DFT results

Task: estimate the PBE+D3(BJ) result for rock-salt strontium monosulfide(001) surface (film 14.9 angstroms in thickness).
Answer: surface energy σ 0.59 J/m^2

Task: estimate the PBEsol result for the (001) surface of AgReO4 (space group I41/a) (8.5 Å film).
Answer: surface energy σ 0.22 J/m^2

Q: What does PBEsol+D3(BJ) give for the (010) surface plane of LiInSe2 (LISe) (space group Pna21) (film 8.4 angstroms in thickness) (remark: doubtful: it includes the strain energy of another functional's geometry)?
A: The surface energy σ is 0.60 J/m^2.

Task: estimate the PBE result for Ag2CdLi(110) surface (space group P4/mmm) (film 9.1 angstroms in thickness) (remark: doubtful: it includes the strain energy of another functional's geometry).
Answer: surface energy σ 0.57 J/m^2

Task: estimate the PET-OMat-S (machine-learned potential) result for the (100) surface of Al3In (space group I4/mmm) (10.5 Å film).
Answer: surface energy σ 0.55 J/m^2

Q: What does MACE-MPA-0 (machine-learned potential) give for the (100) surface plane of Mn2Sb (dimanganese antimonide) (space group P4/nmm) (film 9.7 angstroms in thickness) (remark: not the ground state)?
A: The surface energy σ is 1.04 J/m^2.

Task: estimate the LDA result for MoTaW(100) surface (space group Fmm2) (film 6.3 angstroms in thickness).
Answer: surface energy σ 3.98 J/m^2

Task: estimate the LDA result for rock-salt lead monotelluride(001) surface (space group Fm-3m) (film 16.4 angstroms in thickness) (remark: doubtful: it includes the strain energy of another functional's geometry).
Answer: surface energy σ 0.29 J/m^2

Q: What does PBEsol give for CoRuSi2(100) surface (space group P21) (film 4.6 angstroms in thickness)?
A: The surface energy σ is 2.75 J/m^2.

Q: What does LDA give for CoSiTi(010) surface (space group Pnma) (film 5.5 angstroms in thickness) (remark: doubtful: it includes the strain energy of another functional's geometry)?
A: The surface energy σ is 3.01 J/m^2.

Q: What does PET-MAD-S 1.6 (machine-learned potential) give for Nb5S2Se2(001) surface (space group C2/m) (film 13.8 angstroms in thickness)?
A: The surface energy σ is 0.69 J/m^2.

Q: What does MACE-MPA-0 (machine-learned potential) give for HfN3TiZr(010) surface (space group Imm2) (film 4.5 angstroms in thickness)?
A: The surface energy σ is 1.36 J/m^2.

Q: What does PBE+D3(BJ) give for KNaSe(110) surface (space group F-43m) (film 5.2 angstroms in thickness) (remark: doubtful: it includes the strain energy of another functional's geometry)?
A: The surface energy σ is 0.34 J/m^2.

Task: estimate the PBEsol result for the (10-10) surface of wurtzite InAs (space group P63mc) (7.5 Å film).
Answer: surface energy σ 0.46 J/m^2
Experimentally, InAs (F-43m) has a surface energy of 0.43 J/m² (single crystal, (110) face, indentation).

Task: estimate the PET-MAD-S 1.6+D3(BJ) (machine-learned potential) result for hexagonal tungsten silicide(0001) surface (space group P6222) (film 6.6 angstroms in thickness).
Answer: surface energy σ 2.44 J/m^2

Q: What does r²SCAN+rVV10 give for the (110) surface of TiWNi2 (space group P4/mmm) (5.6 Å film) (remark: doubtful: it includes the strain energy of another functional's geometry)?
A: The surface energy σ is 2.86 J/m^2.